DFT-r2SCAN gives Bi2 S1 Se2 [Pnma] an electronic permittivity by r2SCAN of 14.20.

DFT-r2SCAN gives B2 N8 Zn9 [P213] an electronic permittivity by r2SCAN of 7.16.

DFT-r2SCAN predicts that ordered CdGe0.5Si0.5P2 [I-4] has an electronic permittivity by r2SCAN of 10.20.

DFT-r2SCAN predicts that Be1 N2 Si1 [Pca21] has an electronic permittivity by r2SCAN of 4.29.

DFT-r2SCAN predicts that MgZnBe2Te4 [Pc] has an electronic permittivity by r2SCAN of 6.60.

DFT-r2SCAN gives F1 Mg1 P1 S3 [R-3] an electronic permittivity by r2SCAN of 4.02.

DFT-r2SCAN gives KNa2Cu3P2 [R-3m] an electronic permittivity by r2SCAN of 9.99.

DFT-r2SCAN predicts that ordered K0.5Li0.5Ba0.5Ca0.5H3 [F-43m] has an electronic permittivity by r2SCAN of 3.64.